First-principles data

According to r2SCAN+rVV10, glassy Ti-La-O (cation ratio Ti:La = 82:18) (remark: a learned potential made the glass; this method failed its lab check; its conductivities tend to be low) has a 100 K thermal conductivity by the Allen-Feldman (AF) method of 0.477 W m⁻¹ K⁻¹, a 150 K thermal conductivity by the Allen-Feldman (AF) method of 0.695 W m⁻¹ K⁻¹, a 200 K thermal conductivity by the Allen-Feldman (AF) method of 0.856 W m⁻¹ K⁻¹, a 250 K thermal conductivity by the Allen-Feldman (AF) method of 0.971 W m⁻¹ K⁻¹, a 400 K thermal conductivity by the Allen-Feldman (AF) method of 1.16 W m⁻¹ K⁻¹ and a 500 K thermal conductivity by the Allen-Feldman (AF) method of 1.21 W m⁻¹ K⁻¹. At the r2SCAN+rVV10 level, glassy Al$_{29.7}$Mg$_{11.2}$Sr$_{7.8}$O$_{27.2}$N$_{24.1}$ (remark: a learned potential made the glass; this method failed its lab check; its conductivities tend to be low) shows a 600 K thermal conductivity by the Allen-Feldman (AF) method of 1.30 W m⁻¹ K⁻¹.